Within HSE06, a Pb atom occupying a Ti lattice site (Pb_Ti) (3-fold site) in ε-titanium(II) oxide (1 in 18) is found to have a DOS within ~0.4 eV of EF of 0.131 states/eV per atom. Within vdW-DF-cx, a neutral Mo vacancy (next to 6 Nb and 2 Ta) in TaNb3Mo4 (space group Pmmm) (32-atom cell) is found to have a DOS within ~0.4 eV of EF of 0.798 states/eV per atom. Within HSE06, the (110) surface of Ba2AuP (space group Fm-3m) (16.5 Å film) is found to have an ionisation energy of 3.2 eV. Within rMS-RPBEl, an isolated sheet of orthorhombic aluminum chloride oxide (space group #29) (1 layer) is found to have an ionisation energy of 8.2 eV.